Calculated properties

| Compound | Space group | Method | Result |
|---|---|---|---|
| Sr2In7Si | P-4m2 | DFT-r2SCAN | avg. Bader charge (Sr) 1.43 e; avg. Bader charge (In) -0.31 e; avg. Bader charge (Si) -0.71 e |
| Al<sub>2</sub>Ca<sub>3</sub>Si<sub>2</sub> | Immm | DFT-r2SCAN | calculated VBM–CBM gap 0.00 eV |
| Ru<sub>2</sub>CoScC | P4/mmm | DFT-r2SCAN | rigidity modulus 126 GPa; modulus of elasticity 318 GPa; negative ratio of transverse to axial strain 0.26; D<sub>calc</sub> 8.36 g/cm3; bulk modulus of elasticity 222 GPa; A<sub>U</sub> 0.27 |
| Cu<sub>2</sub>ScSi | Cmcm | DFT-r2SCAN | Sc 3d orbital occupancy per atom 2.0; mean energy of the filled scandium 3d states measured from the Fermi level -2.04 eV; Cu 3d orbital occupancy per atom 9.7; mean energy of the filled copper 3d states measured from the Fermi level -3.45 eV; Si 3p orbital occupancy per atom 3.5; mean energy of the filled silicon 3p states measured from the Fermi level -3.37 eV |